{"compound": "ZrPtS4", "space_group": "P2/m, #10", "system": "-1% uniaxial strain along [001]", "method": "HSE06+D3", "atomic volume [Å^3/atom]": 20.8}
{"compound": "stannite Cu2CdGeSe4", "space_group": "I-42m, #121", "method": "PET-OMat-S (machine-learned potential)", "atomic volume [Å^3/atom]": 23.9}
{"compound": "CaMg2Ru", "space_group": "Cmcm, #63", "method": "vdW-DF2", "atomic volume [Å^3/atom]": 23.1}
{"compound": "MgTaAu6", "space_group": "P4/mmm, #123", "system": "-1.2% biaxial strain in the (100) plane", "method": "PET-MAD-S 1.6 (machine-learned potential)", "atomic volume [Å^3/atom]": 17.6}